DFT results

- Rh2FeSb in I4/mmm: r2SCAN Sb 5p electron count per atom (filled states) 3.4, E$_{F}$-referenced center of mass of the occupied Sb 5p partial DOS -5.26 eV
- VFeGaC in P$\bar{3}$m1: r2SCAN V 3d electron count per atom (filled states) 3.9, E$_{F}$-referenced center of mass of the occupied V 3d partial DOS -2.74 eV, Fe 3d electron count per atom (filled states) 6.6, E$_{F}$-referenced center of mass of the occupied Fe 3d partial DOS -2.98 eV, Ga 4s electron count per atom (filled states) 1.2, E$_{F}$-referenced center of mass of the occupied Ga 4s partial DOS -6.90 eV
- BaZr$_{2}$S$_{4}$ in Cmcm: r2SCAN Ba 5p electron count per atom (filled states) 6.0, E$_{F}$-referenced center of mass of the occupied Ba 5p partial DOS -13.92 eV, Zr 4d electron count per atom (filled states) 2.9, S 3p electron count per atom (filled states) 4.8, E$_{F}$-referenced center of mass of the occupied S 3p partial DOS -4.46 eV
- K$_{2}$Ta$_{3}$WO$_{12}$ in R$\bar{3}$m: r2SCAN K 3p electron count per atom (filled states) 6.0, E$_{F}$-referenced center of mass of the occupied K 3p partial DOS -12.13 eV, Ta 5d electron count per atom (filled states) 2.3, E$_{F}$-referenced center of mass of the occupied Ta 5d partial DOS -3.43 eV, W 5d electron count per atom (filled states) 3.0, E$_{F}$-referenced center of mass of the occupied W 5d partial DOS -4.16 eV
- Ir4SnSi3 in Pm: r2SCAN Ir 5d electron count per atom (filled states) 8.1, E$_{F}$-referenced center of mass of the occupied Ir 5d partial DOS -3.11 eV, Sn 5s electron count per atom (filled states) 1.3, E$_{F}$-referenced center of mass of the occupied Sn 5s partial DOS -8.16 eV, Sn 5p electron count per atom (filled states) 2.6, E$_{F}$-referenced center of mass of the occupied Sn 5p partial DOS -4.12 eV
- ZrNiCuIn in F-43m: r2SCAN In 5s electron count per atom (filled states) 1.2, E$_{F}$-referenced center of mass of the occupied In 5s partial DOS -6.66 eV, In 5p electron count per atom (filled states) 2.7, E$_{F}$-referenced center of mass of the occupied In 5p partial DOS -3.06 eV
- C$_{9}$H$_{15}$N$_{3}$O$_{6}$S in P$\bar{1}$: r2SCAN+rVV10 N 2p electron count per atom (filled states) 3.9, N 2p-band center vs. VBM (occupied states) -7.37 eV, S 3p electron count per atom (filled states) 3.9, S 3p-band center vs. VBM (occupied states) -3.20 eV
- ordered Na$_{2}$ZnSn$_{0.5}$Ge$_{0.5}$ in Amm2: r2SCAN Zn 3d electron count per atom (filled states) 10, E$_{F}$-referenced center of mass of the occupied Zn 3d partial DOS -7.49 eV, Sn 5s electron count per atom (filled states) 1.7, E$_{F}$-referenced center of mass of the occupied Sn 5s partial DOS -6.95 eV, Sn 5p electron count per atom (filled states) 4.0, E$_{F}$-referenced center of mass of the occupied Sn 5p partial DOS -1.61 eV
- InHfTe$_{2}$ in P$\bar{3}$m1: r2SCAN+rVV10 Te 5p electron count per atom (filled states) 4.3, E$_{F}$-referenced center of mass of the occupied Te 5p partial DOS -3.64 eV
- ZnCrO(AsO$_{4}$) in Pnma: r2SCAN+U Zn 3d electron count per atom (filled states) 9.9, Zn 3d-band center vs. VBM (occupied states) -5.45 eV, Cr 3d electron count per atom (filled states) 4.0, Cr 3d-band center vs. VBM (occupied states) -2.59 eV, As 4s electron count per atom (filled states) 0.5, As 4s-band center vs. VBM (occupied states) -10.57 eV
- NbCo$_{4}$Ag in F$\bar{4}$3m: r2SCAN Nb 4d electron count per atom (filled states) 4.5, E$_{F}$-referenced center of mass of the occupied Nb 4d partial DOS -2.82 eV, Co 3d electron count per atom (filled states) 7.8, E$_{F}$-referenced center of mass of the occupied Co 3d partial DOS -2.86 eV, Ag 4d electron count per atom (filled states) 9.7, E$_{F}$-referenced center of mass of the occupied Ag 4d partial DOS -5.53 eV
- TlCuMnSe$_{2}$ in I$\bar{4}$m2: r2SCAN Tl 6s electron count per atom (filled states) 1.9, Tl 6s-band center vs. VBM (occupied states) -5.18 eV, Tl 6p electron count per atom (filled states) 0.9, Cu 3d electron count per atom (filled states) 9.8, Cu 3d-band center vs. VBM (occupied states) -1.94 eV, Mn 3d electron count per atom (filled states) 5.4
- Li2ScSbO in P4/mmm: r2SCAN Sc 3d electron count per atom (filled states) 1.7, E$_{F}$-referenced center of mass of the occupied Sc 3d partial DOS -3.17 eV, Sb 5s electron count per atom (filled states) 1.6, E$_{F}$-referenced center of mass of the occupied Sb 5s partial DOS -9.41 eV, Sb 5p electron count per atom (filled states) 4.3, E$_{F}$-referenced center of mass of the occupied Sb 5p partial DOS -2.34 eV
- Bi5Al3Br12 in R-3c: r2SCAN+rVV10 Bi 6s electron count per atom (filled states) 1.9, Bi 6s-band center vs. VBM (occupied states) -9.58 eV, Bi 6p electron count per atom (filled states) 2.7, Bi 6p-band center vs. VBM (occupied states) -1.44 eV, Al 3p electron count per atom (filled states) 1.6, Br 4p electron count per atom (filled states) 5.4
- Pd$_{6}$CuIn$_{5}$ in Immm: r2SCAN In 5p electron count per atom (filled states) 2.1, E$_{F}$-referenced center of mass of the occupied In 5p partial DOS -3.85 eV
- ScZr$_{2}$TiCo$_{2}$ in Ibam: r2SCAN Sc 3d electron count per atom (filled states) 2.0, E$_{F}$-referenced center of mass of the occupied Sc 3d partial DOS -1.56 eV, Zr 4d electron count per atom (filled states) 3.2, E$_{F}$-referenced center of mass of the occupied Zr 4d partial DOS -1.68 eV, Ti 3d electron count per atom (filled states) 2.9, E$_{F}$-referenced center of mass of the occupied Ti 3d partial DOS -1.71 eV
- LaZnBiO in P4/nmm: r2SCAN La 5d electron count per atom (filled states) 1.3, La 5d-band center vs. VBM (occupied states) -4.63 eV, La 4f electron count per atom (filled states) 0.2, La 4f-band center vs. VBM (occupied states) -3.69 eV, Zn 3d electron count per atom (filled states) 10, Zn 3d-band center vs. VBM (occupied states) -7.90 eV
- VSnSb in Fddd: r2SCAN V 3d electron count per atom (filled states) 4.1, E$_{F}$-referenced center of mass of the occupied V 3d partial DOS -1.83 eV, Sn 5s electron count per atom (filled states) 1.5, E$_{F}$-referenced center of mass of the occupied Sn 5s partial DOS -7.41 eV, Sn 5p electron count per atom (filled states) 2.7, E$_{F}$-referenced center of mass of the occupied Sn 5p partial DOS -3.52 eV
- Hf$_{2}$Rh$_{3}$In in P4/mmm: r2SCAN In 5p electron count per atom (filled states) 2.1, E$_{F}$-referenced center of mass of the occupied In 5p partial DOS -4.03 eV
- LaCuSi in P6$_{3}$/mmc: r2SCAN La 5d electron count per atom (filled states) 2.1, E$_{F}$-referenced center of mass of the occupied La 5d partial DOS -2.48 eV, La 4f electron count per atom (filled states) 0.2, E$_{F}$-referenced center of mass of the occupied La 4f partial DOS -1.69 eV, Cu 3d electron count per atom (filled states) 9.7, E$_{F}$-referenced center of mass of the occupied Cu 3d partial DOS -3.34 eV
- TiNbMnRu in P4mm: r2SCAN Ti 3d electron count per atom (filled states) 2.8, E$_{F}$-referenced center of mass of the occupied Ti 3d partial DOS -2.38 eV, Nb 4d electron count per atom (filled states) 4.2, E$_{F}$-referenced center of mass of the occupied Nb 4d partial DOS -3.09 eV, Mn 3d electron count per atom (filled states) 6.0, E$_{F}$-referenced center of mass of the occupied Mn 3d partial DOS -1.83 eV
- Mg$_{2}$ZrNi$_{9}$ in R$\bar{3}$m: r2SCAN Zr 4d electron count per atom (filled states) 3.1, E$_{F}$-referenced center of mass of the occupied Zr 4d partial DOS -2.86 eV, Ni 3d electron count per atom (filled states) 8.9, E$_{F}$-referenced center of mass of the occupied Ni 3d partial DOS -2.08 eV
- AgBiZnO$_{4}$ in Imma: r2SCAN Ag 4d electron count per atom (filled states) 9.8, E$_{F}$-referenced center of mass of the occupied Ag 4d partial DOS -1.55 eV, Bi 6s electron count per atom (filled states) 1.1, E$_{F}$-referenced center of mass of the occupied Bi 6s partial DOS -9.80 eV, Bi 6p electron count per atom (filled states) 1.1, E$_{F}$-referenced center of mass of the occupied Bi 6p partial DOS -5.00 eV
- YAgSn in P6$_{3}$mc: r2SCAN Y 4d electron count per atom (filled states) 2.1, E$_{F}$-referenced center of mass of the occupied Y 4d partial DOS -2.55 eV, Ag 4d electron count per atom (filled states) 9.7, E$_{F}$-referenced center of mass of the occupied Ag 4d partial DOS -5.60 eV, Sn 5s electron count per atom (filled states) 1.4, E$_{F}$-referenced center of mass of the occupied Sn 5s partial DOS -8.03 eV